{"formula": "BaCaAu10", "sg": "Pmmm", "case": "neutral Au vacancy (site 2 of 5), 24-atom cell", "xc": "PBEsol", "electronic DOS in a window of about ±0.4 eV centered on the Fermi energy [states/eV per atom]": 0.356}
{"formula": "Ti5GeSb2", "sg": "I4/mcm, no. 140", "xc": "PET-OMat-S (machine-learned potential)", "E_f [eV per atom]": -0.6}
{"formula": "Ga4NiCa", "sg": "Pmma, no. 51", "xc": "BEEF-vdW", "electronic DOS in a window of about ±0.4 eV centered on the Fermi energy [states/eV per atom]": 0.336}
{"formula": "TaMo2Se3S3", "sg": "Cm", "xc": "r2SCAN+D3(BJ)", "electronic DOS in a window of about ±0.4 eV centered on the Fermi energy [states/eV per atom]": 0.305, "enthalpy of mixing ΔH_mix from the Cm end members TaMo2Se6 and TaMo2S6 [meV/atom]": 2.442}
{"formula": "Ni3PtCoFe3", "sg": "Pmm2, no. 25", "xc": "PBEsol", "magnetic moment per atom [Bohr magnetons per atom]": 1.5}
{"formula": "Pb7Se5Te2", "sg": "C2/m", "case": "Bi substituting for Pb (site 1 of 4), 1 in 21", "xc": "PBEsol", "lattice parameter a [Å]": 7.581, "cell parameter along the b axis [Å]": 4.352, "c [Å]": 25.39, "mean dopant–neighbour distance over the 6 closest atoms [Å]": 2.975, "atomic volume change ΔΩ/Ω0 [%]": -0.044}
{"formula": "tungsten monoboride (WB)", "sg": "C2/c, no. 15", "case": "Pb substituting for W, 1 out of 14", "xc": "GAM", "remark": "doubtful: it includes the strain energy of another functional's geometry", "ΔE_sub [eV]": 8.4}
{"formula": "Au3BaGe", "sg": "P4/nmm, no. 129", "case": "In substituting for Au (site 1 of 3), 16.7% In doping", "xc": "LDA", "electronic DOS in a window of about ±0.4 eV centered on the Fermi energy [states/eV per atom]": 0.425}
{"formula": "SnAuAg7", "sg": "Imm2, no. 44", "xc": "HSE06", "V/N [Å³ per atom]": 18}
{"formula": "rhombohedral potassium niobate", "sg": "R3m, no. 160", "case": "Mg substituting for Nb, 25% Mg doping", "xc": "r²SCAN", "M_tot per cell [μB]": 3, "largest on-site spin moment [μB]": 0.704}
{"formula": "Al3Au7La2", "sg": "P2/m, no. 10", "case": "Ga substituting for Al (next to 2 Al and 6 Au), 1 out of 6", "xc": "vdW-DF-C09", "electronic DOS in a window of about ±0.4 eV centered on the Fermi energy [states/eV per atom]": 0.454}
{"formula": "MnTa2Se4", "sg": "P-1, no. 2", "xc": "PBEsol+DMFT", "largest long-lived d-shell local moment in the paramagnetic state [μB]": 4.061, "maximum short-time (τ = 0) d-shell moment [μB]": 4.139}
{"formula": "alpha-PbCl2-type manganese(II) fluoride (001)", "case": "10.3 Å thick film", "xc": "r²SCAN", "remark": "not the ground state; doubtful: the cells may differ in a second way, such as a distortion that only some of them made, so their differences needn't come from the stated change", "ionization potential (IP) [eV]": 5.8}
{"formula": "Ni2PtCo", "sg": "P4/mmm, no. 123", "case": "Fe substituting for Ni, 25% Fe doping", "xc": "PBEsol", "electronic DOS in a window of about ±0.4 eV centered on the Fermi energy [states/eV per atom]": 1.153, "degree of spin polarisation around EF [%]": -52.16, "M_tot per cell [μB]": 9.002, "largest on-site spin moment [μB]": 2.801}
{"formula": "LaScPd2Ga2", "sg": "P-3m1", "case": "(10-10) surface, 15.4 Å film", "xc": "r²SCAN", "mean nearest-neighbour distance [Å]": 2.693, "slab thickness between the outermost nuclei [Å]": 14.04, "separation of the closest pair of atoms [Å]": 2.461}
{"formula": "Y3Ag2Al7", "sg": "C2/m", "case": "Sn substituting for Al (6-fold site), 1 in 21", "xc": "MS1", "electronic DOS in a window of about ±0.4 eV centered on the Fermi energy [states/eV per atom]": 0.319}